DFT results

Q: What does BEEF-vdW on rev-vdW-DF2 geometries give for an ordered monolayer of the thiol C7H8S (R-SH → RS* + H*, R = benzyl, H* on a surface anion) on uncoated wurtzite-phase ZnO (10-10) (grafting density 3.98 molecules/nm², 2 per simulation cell) (remark: not checked against measurements)?
A: The energy of reaction per attached molecule starting from the unfunctionalised substrate and the gas (negative if downhill) is -1.94 eV.

Q: What does r2SCAN+rVV10 on rev-vdW-DF2 geometries give for an ordered monolayer of the phosphonic acid C8H19O3P (R-PO(OH)2 → RPO3H* + H*, R = octyl, H* on a surface anion) on bare tetragonal SrTiO3(001), SrO-ended (2.2 molecules per nm², 2 per cell) (remark: not checked against measurements; protons moved, so the layer isn't quite the equation's product; includes a rearrangement of the surface)?
A: The energy of reaction per attached molecule starting from the unfunctionalised substrate and the gas (negative if downhill) is -4.23 eV.

Q: What does rev-vdW-DF2 give for an ordered monolayer of the phosphonic acid C11H25O3P (R-PO(OH)2 → RPO3H* + ½ H2, R = undecyl) on unmodified aluminum (111) (grafting density 4.84 molecules/nm², 1 per simulation cell) (remark: not checked against measurements; a thicker slab binds a little more weakly)?
A: The energy of reaction per attached molecule starting from the unfunctionalised substrate and the gas (negative if downhill) is -3.27 eV and the reaction energy per unit area relative to the uncoated surface and gas-phase molecules (negative = favorable) is -15.8 eV/nm².

Q: What does r2SCAN+rVV10 on rev-vdW-DF2 geometries give for an ordered monolayer of the amine C6H7N (R-NH2 → RNH2*, R = phenyl) on bare Ta(110) (5.21 molecules per nm², 2 per cell) (remark: not checked against measurements; not every molecule is bonded to the surface)?
A: The energy of reaction per attached molecule starting from the unfunctionalised substrate and the gas (negative if downhill) is -0.89 eV.

Q: What does BEEF-vdW on rev-vdW-DF2 geometries give for an ordered monolayer of the thiol C6H6S (R-SH → RS* + H*, R = phenyl, H* on a surface anion) on clean GaN(10-10) surface (grafting density 3.04 molecules/nm², 1 per simulation cell) (remark: not checked against measurements)?
A: The energy of reaction per attached molecule starting from the unfunctionalised substrate and the gas (negative if downhill) is -2.70 eV.

Task: estimate the optB88-vdW on rev-vdW-DF2 geometries result for an ordered monolayer of the thiol C18H38S (R-SH → RS* + ½ H2, R = octadecyl) on bare CoSi2(111), ending in a Si-Co-Si trilayer (grafting density 5.47 molecules/nm², 2 per simulation cell) (remark: not checked against measurements).
Answer: energy of reaction per attached molecule starting from the unfunctionalised substrate and the gas (negative if downhill) -1.92 eV

Task: estimate the r2SCAN+rVV10 on rev-vdW-DF2 geometries result for an ordered monolayer of the phosphonic acid C7H9O3P (R-PO(OH)2 → RPO3H* + ½ H2, R = benzyl) on unmodified gold (111) (grafting density 3.43 molecules/nm², 1 per simulation cell) (remark: not checked against measurements; without the herringbone reconstruction).
Answer: energy of reaction per attached molecule starting from the unfunctionalised substrate and the gas (negative if downhill) -1.00 eV and Φ_bare 5.26 eV

Q: What does r2SCAN+rVV10 on rev-vdW-DF2 geometries give for an ordered monolayer of the aminosilane C16H37NSi (O-H* + R-SiMe2(NMe2) → O-SiMe2R* + HNMe2, R = dodecyl) on Si(111), with one OH on each top Si atom (2.61 molecules per nm², 1 per cell) (remark: not checked against measurements)?
A: The energy of reaction per attached molecule starting from the unfunctionalised substrate and the gas (negative if downhill) is -1.59 eV.

Task: estimate the rev-vdW-DF2 result for an ordered monolayer of the carboxylic acid C13H26O2 (R-COOH → RCOO* + ½ H2, R = dodecyl) on unmodified platinum (111) (grafting density 4.28 molecules/nm², 2 per simulation cell) (remark: not checked against measurements).
Answer: energy of reaction per attached molecule starting from the unfunctionalised substrate and the gas (negative if downhill) -1.23 eV, reaction energy per unit area relative to the uncoated surface and gas-phase molecules (negative = favorable) -5.3 eV/nm² and Φ_bare 5.99 eV

Task: estimate the optB88-vdW on rev-vdW-DF2 geometries result for an ordered monolayer of the amine C18H39N (R-NH2 → RNH2*, R = octadecyl) on unmodified rhenium (0001) (grafting density 5.08 molecules/nm², 1 per simulation cell) (remark: not checked against measurements).
Answer: energy of reaction per attached molecule starting from the unfunctionalised substrate and the gas (negative if downhill) -2.88 eV

Q: What does r2SCAN+rVV10 on rev-vdW-DF2 geometries give for an ordered monolayer of the thiol C2H6S (R-SH → RS* + H*, R = ethyl, H* on a surface anion) on clean AlN(10-10) surface (grafting density 2.59 molecules/nm², 2 per simulation cell) (remark: not checked against measurements)?
A: The energy of reaction per attached molecule starting from the unfunctionalised substrate and the gas (negative if downhill) is -3.30 eV.

Task: estimate the r2SCAN+rVV10 on rev-vdW-DF2 geometries result for an ordered monolayer of the carboxylic acid C5H10O2 (R-COOH → RCOO* + ½ H2, R = butyl) on bare Ir(111) (4.49 molecules per nm², 2 per cell) (remark: not checked against measurements; a thicker slab probably binds a little more strongly).
Answer: energy of reaction per attached molecule starting from the unfunctionalised substrate and the gas (negative if downhill) -1.22 eV